Calculated properties

a 4-atom Sb cluster on hydroxylated monoclinic HfO2(-111), with 2.3 terminal OH and 2.3 bridging OH per nm², lowest heaped or upright form by r2SCAN+rVV10 -> shortest Sb-Sb distance within the cluster 2.81 Å, shortest distance to a surface O atom 3.05 Å, net Bader charge on the cluster 0.11 e, net Hirshfeld spin moment on the cluster 0.0 μB, adhesion energy against the free cluster frozen in this shape (positive if bound) 0.82 eV
3-atom antimony cluster on the bare (110) surface of rutile TiO2, most favorable stacked or standing-up configuration by r2SCAN+rVV10 (remark: depends on the slab's thickness) -> shortest Sb-Sb distance within the cluster 2.64 Å, shortest distance to a surface O atom 2.03 Å, net Bader charge on the cluster 1.00 e, net Hirshfeld spin moment on the cluster 0.0 μB, adhesion energy against the free cluster frozen in this shape (positive if bound) 2.01 eV